Calculated properties

## tetragonal Zn$_2$LiGeO$_4$ (I$\bar{4}$2m, no. 121)
r2SCAN results
formation energy per atom: -1.6 eV atom⁻¹

## Nd(OH)3 (P63/m)
r2SCAN results
formation energy per atom: -2.1 eV atom⁻¹
measured: formation enthalpy -1413 kJ/mol (hexagonal, 298 K)